GaAl5 (space group P-3m1, trigonal), substitutional indium impurity at the gallium site (In_Ga), 1/4 substitution by DFT (r2SCAN) => electronic DOS in a window of about ±0.4 eV centered on the Fermi energy 0.385 states/eV per atom